Computed values

compound	space group	theory	average spin moment per Re atom including induced moments [Bohr magnetons]
ReCl6	R-3	DFT (r2SCAN)	0.99